{"formula": "Ga2PSb", "sg": "R3m, No. 160", "case": "neutral phosphorus on the gallium site (PGa) (next to 1 P and 3 Sb), 28-atom cell", "xc": "DFT (PBE)", "density of electronic states g(E) within roughly 0.4 eV on either side of the Fermi level [states/eV per atom]": 0.157}
{"formula": "hafnium titanium nitride (HfTi2N3)", "sg": "P-3m1, No. 164", "case": "carbon dopant on a nitrogen site (CN) (next to 6 Ti), 1 in 12", "xc": "DFT (PBEsol)", "density of electronic states g(E) within roughly 0.4 eV on either side of the Fermi level [states/eV per atom]": 0.345}